Simulation summary

With r²SCAN, of the electrons alone, at long wavelengths, we obtain for RbAlF4 [P4/mmm] a birefringence of 0.013 and a refractive index of 1.418.